Simulation summary

clean m-HfO₂(001), etch step *HfCl + HCl(g) → *HfCl-Cl + H (on 1 O) (HCl splitting its H-Cl bond; once the site has reacted with 1 HCl), surface area of 1.06 nm² per cell by RPBE//r2SCAN+rVV10 (remark: not checked against measurements; the surface is metastable, as it has a lower form) -> activation barrier (from the adsorbed state) 0.28 eV, transition-state energy (relative to the separated reactants) 0.46 eV, reverse barrier 0.62 eV, overall barrier (largest rise from any state to a later one) 0.46 eV
substitutional Cl on Cu sites at the (112)[1-10] symmetric tilt grain boundary of θ-phase CuAl₂, solute on the Cu site 1.6 Å away from the interface plane, boundary area of 0.83 nm² per solute atom by r²SCAN (remark: not checked against measurements; the solute relaxes over 1 Å off that site) -> segregation energy from a substitutional site in bulk CuAl2 (negative if bound) -1.02 eV
wurtzite AlN with Ca on 8.33% of the cation sites and Zr on 8.33% of the cation sites, (0001) film at 0% biaxial strain, one quasi-random Al40Ca4Zr4N48 cell, single domain by LDA (remark: not checked against measurements) -> piezoelectric constant e33 1.93 C/m², piezoelectric constant e31 -0.72 C/m², piezoelectric constant e15 -0.40 C/m², piezoelectric constant e31,f of a clamped film -1.59 C/m²
calcium-doped ZrO₂ in the polar Pca2_1 phase, Ca on 3.12% of cation sites with compensating V_O on 1.56% of O sites, coherently strained (001) film, 0% biaxial, disorder represented by one Zr₃₁CaO₆₃ quasirandom cell, single ferroelectric domain, 1-axis long, 3-axis parallel to the fluorite-referenced polarization by r2SCAN+rVV10 (remark: not checked against measurements) -> piezoelectric constant d33,f of a clamped film (along its normal) -4.02 pm/V
H₂O₂ + Si(OH)₃(SiH₃) reaction yielding H₂O + Si(OH)₃(OSiH₃) in water, 1 mol dm⁻³ in pure water, undissociated forms, no explicit solvent by ωB97M-V/SMD//B3LYP-D4 (remark: checked against only a few measurements) -> Gibbs energy of reaction at 25 °C -546.9 kJ/mol, electronic energy of reaction -563.2 kJ/mol
atomic Cl adsorbed on Si-terminated MnP-type RhSi(011) (axes b < a < c) precovered with 3.8 (Cp) per nm², 1.58 nm² cell by r2SCAN+rVV10//rev-vdW-DF2 (remark: the same calculation in rev-vdW-DF2 missed its lab check on clean surfaces; the layer rearranges into a higher form than its reference, and a lower one may exist; the search may have missed a lower arrangement of the layer) -> adsorption energy (negative if bound) -3.33 eV
a-SiN:H ([H] = 20 at.%, cell composition Si₄₄N₆₂H₂₆), one triplet O2 molecule, lowest-energy site in one cell, centered 3.02 Å from the nearest atom of the pristine glass, shortest contact O–H 2.55 Å by rev-vdW-DF2 on r2SCAN+rVV10 geometries (remark: not checked against measurements; the glass is a bond-switching model; the search can miss sites where the gas takes an electron or reacts) -> solution energy (from the free gas, negative if bound) -0.33 eV
wolfram (W) by RPBE + Boltzmann transport with electron-phonon scattering (remark: the same calculation in r2SCAN missed its lab check on Hall coefficients for a constant mean free path) -> ordinary weak-field Hall coefficient at 295 K (negative if electron-like) 1.51 ×10⁻¹⁰ m³/C, phonon-limited Hall mobility at 295 K 27 cm²/(V s)
gas-phase dissociation Se(tBu)Cl → SeCl + tBu by ωB97M-V//ωB97X-D3(BJ) (remark: not checked against measurements) -> bond dissociation energy at 0 K 2.50 eV
α-cristobalite SiO2(101) with 4.9 single silanols per nm², reaction O-H* + SiH(NMe2)3 → O-SiH(NMe2)2* + HNMe2 (first ligand exchange), 1.63 nm² cell by r2SCAN+rVV10 (remark: this method missed its lab check on barriers) -> activation barrier (from the adsorbed state) 0.43 eV, transition-state energy (relative to the separated reactants) -0.54 eV, reverse barrier (from the adsorbed products) 0.98 eV, overall barrier (largest rise from any state to a later one, desorption included) 0.43 eV
AlEt3 adsorbed on bare Ni(111), molecular adsorption, coverage 1.20 nm⁻² by r2SCAN+rVV10 (remark: at best metastable, as a reacted form is lower in r2SCAN+rVV10) -> shortest bond from adsorbate Al to surface Ni 2.36 Å, shortest bond from adsorbate C to surface Ni 2.09 Å, largest change in Al-C bond length on adsorption 0.293 Å, largest change in C-H bond length on adsorption 0.013 Å
reaction Rh(PF3)* → Rh* + PF3* on Rh(111) precovered with 3.0 PF3 per nm², in-plane cell area 1.01 nm² by rev-vdW-DF2 (remark: this method puts whole depositions too far uphill) -> reaction energy (each species adsorbed separately) -0.11 eV
AuTe2Cl (space group Cmcm), r2SCAN structure, axes a < c < b by r²SCAN (remark: without dispersion, so weakly bound layers or chains may lie too far apart; its Fermi surface is small, so slight doping could change this greatly) -> mean Fermi velocity 4.96 ×10⁵ m/s
sapphire (aluminum(III) oxide), Cu_Al center, neutral charge state, spin moment 2 μ_B, defect density 1×10²⁰ cm⁻³ by PBEsol (partly with r2SCAN force constants) + T-matrix and Boltzmann transport (remark: the same calculation in r2SCAN missed its lab check; leaves out scattering by the defect's spin or reorientation) -> mean phonon-defect scattering rate (2 THz) 0.24 ns⁻¹, mean phonon-defect scattering rate (3 THz) 1.6 ns⁻¹, mean phonon-defect scattering rate (4 THz) 7.1 ns⁻¹, mean phonon-defect scattering rate (6 THz) 96 ns⁻¹, mean phonon-defect scattering rate (8 THz) 88 ns⁻¹, mean phonon-defect scattering rate (12 THz) 64 ns⁻¹
the reaction AlH3(N(CH3)3)(g) + RuO4(g) → RuAl(s) + 1/6 N(CH3)3(g) + 5/6 CH3NCH2(g) + 5/6 CO(g) + 19/6 H2O(g) by ωB97M-V with measured sublimation enthalpies and rev-vdW-DF2's formation energy of the solid (remark: this method missed its lab check) -> reaction enthalpy at 298 K -8.66 eV
clean NiAl(110) surface, HfCl4 adsorbed, A = 0.92 nm² per cell by transition-state theory on rev-vdW-DF2//r2SCAN+rVV10 (remark: not checked against measurements) -> Arrhenius activation energy of molecular desorption (250 °C) 1.27 eV, log10 of the rate constant of molecular desorption in s⁻¹ (150 °C) 1.6, log10 of the rate constant of molecular desorption in s⁻¹ (250 °C) 4.5, log10 of the rate constant of molecular desorption in s⁻¹ (350 °C) 6.5, log10 of the rate constant of molecular desorption in s⁻¹ (450 °C) 7.9
hydrogenated amorphous silicon carbonitride (SiCN:H) with 39% H (modelled as Si36N22C28H54), one CO molecule, at one cell's bottleneck, centred 1.87 Å from the nearest atom of the undisturbed glass, closest contact C to H 2.17 Å by rev-vdW-DF2 on r2SCAN+rVV10 geometries (remark: not checked against measurements; the glass is a bond-switching model; for the intact gas, which may also react with the glass; the gas only turns or shifts at the saddle) -> barrier to permeation (highest point of the easiest path through the glass, relative to the free gas) 0.44 eV, barrier to diffusion (highest point of the easiest path through the glass, relative to the lowest site) 0.57 eV
chromium atom replacing zirconium in a free-standing 1T-ZrS₂ monolayer by dielectric-dependent range-separated hybrid r2SCAN (remark: a shallow level, mostly set by the cell's size; depends on the cell's size; one charge is never the lowest in HSE06 (negative U); such values missed their lab check) -> transition level above valence band (0/-1) 0.63 eV, transition level below conduction band (0/-1) 2.23 eV, transition level relative to the vacuum level (0/-1) -6.88 eV
interstitial H near the Si(001)/HfO₂ interface, 0.9 Å into the Si from interface 1, the upper (001) face of Si against HfO2, bonded to 1 O at charge +1, bonded to 1 Si at charge -1 by HSE (remark: one site in one model) -> net spin moment (charge state -1) 0.00 μB, length of the H atom's shortest bond, to Si (charge state -1) 1.52 Å, intrinsic atomic orbital (IAO) charge of the H atom (charge state -1) -0.19 e
near-interface Si dangling-bond defect backed by one Si and two O in SiO₂ on Si(111), 1.4 Å into the amorphous SiO2 from interface 1, total charge 0, reaction: Si• + H2 → Si-H + H by HSE (remark: one path at one site in one model; the released atom ends up bonded, not free; an end point may not be fully relaxed; more than one step, with one saddle converged; this method missed its lab check) -> energy of the transition state relative to the neutral dangling bond alone and H2 in the gas 0.66 eV
amorphous gallium zinc oxide with an atomic Ga:Zn ratio of 5:1, Ga atom (bonded to 4 O; 3.42 Å from the defect) at an O vacancy holding one H (charge -1; as H on metal; the missing O was bonded to 3 Ga; nearest metals Ga at 1.3 Å, Ga at 2.0 Å, Ga at 2.4 Å, Ga at 3.0 Å and Ga at 3.5 Å) by r²SCAN (remark: not checked against measurements; a learned potential made the glass; metals trap two of the electrons, and in HSE06 such forms are almost never as stable as charge +1; without the cell's charged background, about 0.2 eV higher per unit of positive charge; with the core hole its sign may differ) -> initial-state Ga 1s binding-energy shift (relative to its element's mean in the defect-free film) 0.15 eV, initial-state Ga 1s binding-energy shift (relative to the same atom without the defect) -0.03 eV
cuprite (red copper oxide), Inᵢ center, ground-state configuration along the migration path by GGA-PBEsol (remark: a rival form or path lies close; not checked against measurements) -> lowest principal value of the elastic dipole (positive if it expands the crystal) (charge +1, Fermi level at the valence band top) 14.7 eV, middle principal value of the elastic dipole (positive if it expands the crystal) (charge +1, Fermi level at the valence band top) 16.4 eV, highest principal value of the elastic dipole (positive if it expands the crystal) (charge +1, Fermi level at the valence band top) 17.6 eV
reduced-density amorphous InGaZnO₄ (ρ = 5.53 g cm⁻³), In atom (neighbours O at 2.04, 2.05, 2.06, 2.15 and 2.62 Å; nearest metal In at 3.15 Å; 2.63 Å from the defect) at interstitial H (charge +1; as a hydroxyl; nearest metals Zn at 2.3 Å, Ga at 2.5 Å, In at 2.6 Å, Zn at 2.8 Å and In at 2.9 Å) by LAK on r2SCAN geometries (remark: such values missed their lab check, which had only other elements; a learned potential made the glass; the sign means little, as η is near 1) -> quadrupole coupling C_Q of ¹¹⁵In 257 MHz, field-gradient asymmetry η 0.91
amorphous oxide with a metal composition of In:Ga:Zn = 2:1:1, O atom (bonded to 2 In and 1 Ga; 2.93 Å from the defect) at an O vacancy holding one H (charge +1; as H on metal; the missing O was bonded to 3 In and 1 Ga; nearest metals In at 2.0 Å, Ga at 2.0 Å, In at 2.7 Å, In at 3.3 Å and Ga at 3.6 Å) by r²SCAN (remark: such values missed their lab check; a learned potential made the glass) -> quadrupole coupling C_Q of ¹⁷O 4.36 MHz, field-gradient asymmetry η 0.40
lanthanum-doped ZrO₂ in the polar Pca2_1 phase, La on 6.25% of cation sites with compensating V_O on 1.56% of O sites, (111) film, ε_xx = ε_yy = -3%, single SQS cell (Zr₃₀La₂O₆₃) by r2SCAN+rVV10 (remark: not checked against measurements) -> mean static permittivity (at fixed strain) 29.3, static permittivity normal to the film (at fixed strain) 30.7, mean optical permittivity 5.00, static permittivity along the long axis a (at fixed strain) 21.7, static permittivity along b (at fixed strain) 26.5, static permittivity along the polar axis c (at fixed strain) 39.8
aqueous complex formation ([Cd(H₂O)₇]^2+ + NH₂OH = [Cd(NH₂OH)(H₂O)₅]^2+ + 2 H₂O), ligand, in any protonation state: hydroxylamine by ωB97M-V/SMD//B3LYP-D4 with 12 explicit outer waters (remark: this method missed its lab check; the method's mean absolute error on like measurements is 1.8 log units) -> log10 of the binding constant at 25 °C 2.3, standard Gibbs energy of reaction at 25 °C -13.2 kJ/mol
Σ9 (111)/(-1-15) asymmetrical [1-10] tilt grain boundary in fcc aluminum by r²SCAN (remark: this method missed its lab check) -> grain boundary energy 0.54 J/m², excess volume per area 0.30 Å
cubic zinc telluride (ZnTe) (space group #216), Na substituting for Zn at the (111) coherent twin boundary, rotational twin, charge state -1 by HSE06 on r2SCAN geometries (remark: not checked against measurements) -> segregation energy (on the site nearest the fault plane, negative if bound, from the side of the polar fault on which the guest's energy is lower) -0.018 eV, segregation energy (on the lowest site near the fault, negative if bound, from the side of the polar fault on which the guest's energy is lower) -0.023 eV
cubic IrAl (space group #221), Al randomly substituted for Ir, 24% of Ir sites, equivalent to 11.8 per 100 total lattice sites, no thermal vibrations, isotropic average by LDA + Kubo-Greenwood on PBEsol geometries (remark: not checked against measurements; spin-orbit coupling, which is left out, would probably raise it; a cell changed shape, which a film might not allow) -> residual resistivity 90.4 μΩ cm, residual resistivity per defect concentration 7.7 μΩ cm per % of sites
amorphous indium zinc oxide with an atomic In:Zn ratio of 1:5, O atom (neighbours Zn at 1.89 Å (which has 3 O), Zn at 1.91 Å (4 O), In at 2.03 Å (4 O); 3.22 Å from the defect) at an O vacancy (charge +1; the missing O was bonded to 1 In and 3 Zn; nearest metals Zn at 1.3 Å, Zn at 1.7 Å, Zn at 2.3 Å, In at 2.6 Å and Zn at 3.3 Å) by LAK on r2SCAN geometries (remark: a learned potential made the glass; it may ionize in a larger cell; this form is never the stable one in HSE06) -> net s spin on the atom (in its PAW sphere) 0.002 electrons, net p spin on the atom (in its PAW sphere) 0.040 electrons
the aqueous cleavage of the Si-O bond of Si(CH3)2(OH)-OSiH3 (a cluster model of a low-k organosilicate) by acid hydrolysis with H3O⁺, 3 further explicit waters, etchant at 1 mol/L, associative path by ωB97M-V/SMD//B3LYP-D4 (remark: this method missed its lab check; the change with temperature is unreliable; probably too high, as the hydronium must stay beside the bond) -> Gibbs energy barrier at 80 °C (largest rise from the reactants or any minimum reached first) 111.5 kJ/mol, log10 of the Eyring rate per bond in s⁻¹ (80 °C, 1 mol/L of etchant) -3.6, Gibbs energy barrier at 160 °C (largest rise from the reactants or any minimum reached first) 127.6 kJ/mol, log10 of the Eyring rate per bond in s⁻¹ (160 °C, 1 mol/L of etchant) -2.4
cubic titanium(IV) carbide (TiC) (space group #225) by r²SCAN -> lattice constant a 4.328 Å, formation energy (against diamond) -1.0 eV per atom; vs experiment: a = 4.315 Å (NaCl type (B1))